VSi2 [P6_222], V randomly substituted for Si, 12.2 defects per 100 lattice sites, i.e. 18% of the Si sublattice | PBEsol | minimum V–V nearest-neighbor distance 2.44 Å | shortest V–Si distance 2.44 Å | minimum Si–Si nearest-neighbor distance 2.44 Å